First-principles data

[r2SCAN on r2SCAN+rVV10 geometries] free-standing (001) slab of antipolar orthorhombic (Pbca) HfO₂ with 6 cation layers, (hkl) on the 10.0 × 5.2 × 5.0 Å cell, no adsorbates, 1 Al replacing Hf plus 1 H interstitial per 52 Å² in-plane cell, dopants in the outermost cation plane (remark: not checked against measurements): Al dopant formation energy with α-Al2O3 and H₂O as sources and monoclinic HfO₂ as sink = -1.060 eV per Al, change in vacuum-level discontinuity on dopant incorporation (surface near the dopants minus remote surface) = -0.99 eV
[r2SCAN+rVV10] hydroxylated hexagonal La₂O₃(0001) (rearranged, surface OH) with 3.3 HCl/nm² adsorbed, reaction HCl(g) → HCl(surface, split or whole), 1.20 nm² surface cell (remark: not checked against measurements; a rebuilt layer, which a real surface needn't reach): average reaction energy from 1.7 per nm² to this coverage = -2.26 eV
[HISS] wurtzite BeO (P63mc), B on Be's site, net spin 0 μB at charge +1 and 1 μB at charge 0 (remark: one charge is never the lowest (negative U); one vibration describes it poorly; from an extrapolated curve; such barriers missed their lab check, and real ones can be far lower): electron capture barrier E_b (classical, CCD, initial charge state q = +1) = 0.40 eV, Marcus barrier for electron capture in charge state +1 = 0.24 eV, Marcus activation energy for hole capture by the defect in charge state 0 = 1.50 eV
[RPBE//rev-vdW-DF2] the reaction Mo((CH3)3CN)2(N(CH3)2)2* → Mo((CH3)3CN)2(N(CH3)2)* + N(CH3)2* on Mo(321) precovered with 5.4 CH3 per nm², 1.67 nm² cell (remark: the layer rearranges into a higher form than its reference, and a lower one may exist; an adsorbed state may be short-lived; the barrier may be far too high, as the path may not begin at the reactant's lowest pose; the saddle has no imaginary mode on a rigid slab; the search may have missed a lower arrangement of the layer; the reactant is unbound in this method, so this means little): activation energy from the adsorbed reactant = 1.21 eV
[HSE06-D3(BJ)//r2SCAN+rVV10] β-Si₃N₄(0001) with NH₂ and NH coverages of 6.0 and 6.0 nm⁻², etch step (*N)2(*NH)Si(CF3) + HF(g) + H2O(g) → (*N)2SiF(CF3) + *NH2 + H2O(g) (HF breaking the Si-N back bond (to *NH), with H2O as the proton's relay), 1.50 nm² surface cell (remark: r2SCAN+rVV10 missed its lab check on barriers; a lower path may exist; the path runs on past a lower adduct): transition-state energy minus the sum of the isolated reactant energies = 1.02 eV, E_a,rev (from an intermediate) = 1.28 eV
[TASK] V_N–2H complex near the Si₃N₄/Si(001) interface, within non-crystalline Si₃N₄, 3.7 Å from interface no. 1 (remark: one site in one model; the passivant doesn't stay bonded at the defect; the defect moves or rebonds away from this site; the same calculation in HSE06 missed its lab check): trap energy E_T − E_V for the +1/-1 transition, referenced to the Si valence band = 0.33 eV
[hybrid DFT (HSE06)] theta-aluminum(III) oxide, Hf on the Al site (Hf_Al), charge 0, spin 1/2, on the Al site with 6 O at a mean 1.93 Å, about Cs symmetry, nucleus: Al with 6 O at 1.81 to 1.99 Å, 3.05 Å from the atom with the most spin, mean of 2 alike: ²⁷Al nuclear quadrupole coupling constant (NQCC) = -4.93 MHz, asymmetry of the EFG tensor = 0.60, Voronoi spin population of the atom = 0.010 electrons, atomic s spin population ρ_s (PAW sphere) = 0.007 electrons, integrated p spin density inside the atomic PAW sphere = 0.003 electrons, d-orbital spin population in the atom's PAW sphere = 0.002 electrons
[r2SCAN on r2SCAN+rVV10 geometries] hydroxylated monoclinic ZrO₂(1̄11) surface (4.5 bridging OH/nm²), surface Zr atom (bonded to 6 O, and to Cl of the adsorbate; 1.7 Å below the adsorbate-free surface's top heavy atom; one of 2 alike) beside intact adsorbed Si(nPr)Cl3, surface coverage 0.75 nm⁻² (remark: partly dissociated, with a bond stretched by over 18%; at best metastable, as a reacted form is lower; a bond of the surface opens): ground-state Bader charge of Zr = 2.62 e, Q_Bader of Zr (final state, incl. core-hole charge) = 2.66 e
[PBEsol at r2SCAN's lattice] 4H-SiC (P63mc), Ti on Si's site next to interstitial C, 4H polytype, charge -1, Cs symmetry, local vibrational mode: the 3rd highest of 3, mostly of atoms other than the defect's C, in a phonon gap (remark: its lab check passed, but had no case like this): harmonic wavenumber = 659 cm⁻¹
[ωB97X-D3(BJ)] the gas-phase protolysis Ta(CH3)Cl2I2 + HI → TaCl2I3 + CH4: bond length r(Ta–C) (reactant 1, reacting bond) = 2.13 Å, Mayer bond order in reactant 1 of the Ta–C bond involved in the reaction = 1.12, Ta partial charge in the first reactant (Hirshfeld scheme) = 0.51 e, H–I interatomic distance for the bond undergoing reaction in the second reactant = 1.61 Å, Mayer bond order of the second reactant's reacting hydrogen–iodine bond = 0.99
[rev-vdW-DF2] bare WC(0001), ending in W, ordered monolayer of the phosphonic acid C10H6F17O3P (R-PO(OH)2 → RPO3H* + ½ H2, R = 1H,1H,2H,2H-perfluorodecyl), 2.73 molecules per nm², 1 per cell (remark: this kind of calculation missed its lab check; such changes were mostly too negative): ΔWF upon coating = -0.55 eV
[HSE06 on r2SCAN geometries] amorphous indium gallium oxide with an atomic In:Ga ratio of 2:1, O atom (of a hydroxyl; neighbours Ga at 2.00 Å (which has 5 O), In at 2.30 Å (6 O), In at 2.50 Å (5 O); H at 0.970 Å; 0.97 Å from the defect) at interstitial H (charge -1; as a hydroxyl; nearest metals Ga at 2.4 Å, In at 2.7 Å, In at 2.8 Å, Ga at 2.8 Å and In at 3.0 Å) (remark: such values missed their lab check; a learned potential made the glass; it may ionize in a larger cell; metals trap two of the electrons, and in HSE06 such forms are almost never as stable as charge +1): ¹⁷O NMR quadrupolar coupling parameter C_Q = -6.88 MHz, asymmetry η_Q of the quadrupole coupling tensor = 0.26
[LAK with a full core hole on r2SCAN geometries] amorphous In-Ga-Zn oxide (In:Ga:Zn = 1:3:6), O atom (of a hydroxyl; neighbours Ga at 1.93 Å (which has 4 O), Ga at 1.98 Å (4 O); H at 0.975 Å; 0.98 Å from the defect) at interstitial H (charge +1; as a hydroxyl; nearest metals Ga at 2.4 Å, Ga at 2.5 Å, Zn at 2.8 Å, In at 3.4 Å and Zn at 3.5 Å), 1 eV broadening, energy scale calibrated to ZnO's measured peak (remark: such values missed their lab check; a learned potential made the glass): leading-edge position of the O K-edge XAS at σ_abs = 0.25 Mb = 534.08 eV, O K-edge XAS centroid (528–548 eV) = 539.33 eV, position of the 1st of 3 absorption peaks at the O K edge = 536.7 eV, position of the 2nd of 3 oxygen K-edge absorption peaks = 539.1 eV, hν at O K-edge XAS peak 3 of 3 = 544.1 eV
[DD-PBE0 on r2SCAN geometries] excess Ru atom in non-crystalline MgAl₂O₄, charge 0 e, most stable site in each amorphous cell, cell-averaged (remark: not checked against measurements; a learned potential made the glass): solution energy relative to an isolated Ru atom = -1.18 eV
[optB88-vdW//rev-vdW-DF2] reaction AlH3(N(CH3)3)* → AlH3* + N(CH3)3* on Al-terminated θ-CuAl2(001) precovered with 21.9 Cu per nm², surface cell area 1.46 nm² (remark: the same calculation in rev-vdW-DF2 missed its lab check on clean surfaces' barriers; the surface itself rearranges; the layer rearranges into a lower form than its reference; an adsorbed state may be short-lived; it may split as it lands; the layer has a lower arrangement that the search missed; counts from the reactant's rearranged layer; the layer is metastable): activation energy from the adsorbed reactant = 0.72 eV
[DFT (r2SCAN)] amorphous multicomponent oxide with In, Ga and Zn cations in a mole ratio of 4:1:1, O atom (bonded to 3 In; 3.71 Å from the defect) at interstitial H (charge +1; as a hydroxyl; nearest metals Zn at 2.4 Å, Ga at 2.5 Å, In at 2.6 Å, In at 2.8 Å and In at 2.9 Å) (remark: such values missed their lab check; a learned potential made the glass): ¹⁷O NMR quadrupolar coupling parameter C_Q = 5.17 MHz, asymmetry η_Q of the quadrupole coupling tensor = 0.18
[B3LYP-D4/C-PCM] first intermediate in the aqueous cleavage of the Si-O bond of Si(NH2)2(OH)-OSiH3 (a cluster model of silicon oxynitride) by F⁻ with NH4⁺, 3 further explicit waters, etchant at 1 mol/L, its parts already together, associative path; at this point: adduct: Si–O distance to the leaving group = 1.741 Å
[r2SCAN on r2SCAN+rVV10 geometries] α-cristobalite SiO2(101) with 4.9 NH2 per nm², C atom (in CHO; bonded to H and O, and to N of the surface) of reacted CO (turned into CH2NO (with NH2 from the slab, on Si)), coverage 0.61 per nm² (remark: one of several forms of this termination; the surface is metastable, as it has a lower form; other products may be lower): ground-state Bader charge of C = 1.36 e
[HSE06 at r2SCAN's lattice] wurtzite GaN (P63mc), B on Ga's site next to Sc on Ga's site, charge +1, Cs symmetry, local vibrational mode: the 2nd highest of 8: harmonic wavenumber = 964 cm⁻¹
[ωB97X-D3(BJ)] reaction NiCl₂(g) + SiHCl₃(g) → Ni(SiCl₃)Cl(g) + HCl(g) (remark: an atom bridges the metal and another atom in the product): new Ni–Si bond length in the first product = 2.06 Å, MBO(Ni–Si) for the new bond in the first product = 1.08, q_Hirshfeld(Ni) in product 1 = 0.05 e
[HISS] oxygen vacancy near the a-La₂O₃/a-SiO₂ interface, z = 0.5 Å into a-La₂O₃ (z = 0 at interface 1), bonding neighbors: 2 La, 1 Si (remark: one site in one model; not converged with the cell's size; the same calculation in HSE06 missed its lab check): thermodynamic transition level ε(+1/0) relative to the valence band maximum of amorphous La₂O₃ = 2.63 eV
[transition-state theory on PBEsol with r2SCAN+rVV10's prefactor] a single In adatom on Si(100)-(2×1), with one Cl on each dimer atom (remark: the same calculation in r2SCAN+rVV10 missed its lab check on barriers): Γ_hop per path in the second easiest direction at 25 °C = 28000 s⁻¹, Γ_hop per path in the second easiest direction at 100 °C = 900000 s⁻¹, Γ_hop per path in the second easiest direction at 250 °C = 4.7e+07 s⁻¹, Γ_hop per path in the second easiest direction at 400 °C = 4.2e+08 s⁻¹
[RPBE] single Ni atom adsorbed on the Rh(111) surface at a biaxial tensile strain of 3% (remark: not checked against measurements): ΔE_hop, easy direction = 0.188 eV
[LDA on r2SCAN+rVV10 geometries] shorted metal-ferroelectric-metal structure of Pca2_1 ZrO₂(001) with W(110) as top and bottom electrodes, N = 8 cation planes, bcc W electrodes strained to the film lattice, abrupt monodomain model, P from the cubic (Fm-3m) fluorite reference, top interface modified by −1/2 O and +1/2 N per outermost cation, P toward the top interface (remark: not checked against measurements): Δ(E_CBM − E_F) at the top interface relative to the stoichiometric termination = -0.52 eV
[DFT (r2SCAN)] amorphous gallium zinc oxide with an atomic Ga:Zn ratio of 2:1, O atom (bonded to 2 Ga and 2 Zn at 1.88 to 2.11 Å), non-defective cell, melt-quench realization 6 (remark: such values missed their lab check; a learned potential made the glass): ¹⁷O NMR quadrupolar coupling parameter C_Q = 2.11 MHz, asymmetry η_Q of the quadrupole coupling tensor = 0.52
[r2SCAN-D4/SMD//B3LYP-D4] the aqueous oxidation of the Si-H bond of SiH3-H by ClO⁻, 3 further explicit waters, etchant at 1 mol/L, multistep oxidation (remark: this method missed its lab check; the change with temperature is unreliable; only the oxidant's O transfer was searched, and its Cl transfer may be much faster): per-bond log10 TST rate (rate in s⁻¹) for 1 M etchant at T = 80 °C = 3.0
[TASK on r2SCAN+rVV10 geometries] shorted metal-ferroelectric-metal structure of Pca2_1 ZrO₂(111) with Ru(0001) as top and bottom electrodes, 6 cation planes thick, hcp Ru strained to fit the film, abrupt single-domain model, polarization counted from cubic fluorite, with 1 O removed for each outermost cation at its top interface, polarized away from the top interface (remark: not checked against measurements): Δ(E_CBM − E_F) at the top interface relative to the stoichiometric termination = -0.27 eV
[rev-vdW-DF2] reaction Ru(C6H6)(chd)* → Ru(chd)* + C6H6* on Al-terminated RuAl(100) precovered with 14.9 Al per nm², 1.61 nm² cell, chd: 1,3-cyclohexadiene (remark: the barrier may be too high, as the path starts above the reactants' lowest state; the layer is metastable; DFT didn't follow the whole path): d(Ru–C) at the transition state for the bond being cleaved = 2.09 Å, magnitude of the imaginary vibrational wavenumber at the saddle point, slab kept rigid = 26 cm⁻¹, Q_ads^TS (Bader, net) = -1.27 e, ΔZPE‡ (forward) = -0.10 eV
[hybrid DFT (HSE06)] HfSiO4 (I41/amd), La on Hf's site next to P on Si's site, charge -1, spin 1/2, about C1 symmetry, nucleus: O with 1 P at 1.61 Å and 2 Hf at 2.18 to 2.30 Å, 1.61 Å from the atom with the most spin (remark: this charge is never the stable one): principal component of A(¹⁷O) with the smallest absolute value = -28.9 MHz, ¹⁷O HFC principal value A_ii (second largest in magnitude) = -29.2 MHz, ¹⁷O principal hyperfine coupling constant (largest in magnitude) = -49.2 MHz, core-polarisation term of the isotropic ¹⁷O HFCC = 4.51 MHz
[rev-vdW-DF2//r2SCAN+rVV10] O-covered cubic TaN(100) at a coverage of 15.6 O atoms/nm², starting from the clean surface, removal of one surface atom as TaO2(g), 0.77 nm² surface cell (remark: not checked against measurements; a rebuilt layer, which a real surface needn't reach; an upper bound; r2SCAN+rVV10's magnetism here may be an artefact; the slab may be too thin; the starting surface has a lower form): removal energy at the easiest site found, with any ligands taken from the surface = 7.76 eV
[ωB97M-V/SMD//B3LYP-D4 with no outer waters] [Ce(H₃SiO₄)₂(H₂O)₆]+ (solvent: water), square antiprismatic, doublet, ligand bound by 2 O, protonated at O ×6; ligand, in any protonation state: silicate: minimum WBI(Ce–O, ligand) = 0.58, highest Wiberg index of the Ce–O bonds to the ligand = 0.63, lowest Ce–O(H2O) WBI = 0.18, maximum Ce–OH₂ Wiberg bond index = 0.29
[r2SCAN+rVV10] monoclinic (P21/c) HfO2 with Al on 12.5% of the cation sites and Mo on 6.25% of the cation sites, stress-free, one quasi-random Hf26Al4Mo2O64 cell: effective coordination number of aluminum = 4.9, average bond length of Al = 1.898 Å, effective coordination number of hafnium = 6.5, average bond length of Hf = 2.112 Å, effective coordination number of molybdenum = 5.2, average bond length of Mo = 1.905 Å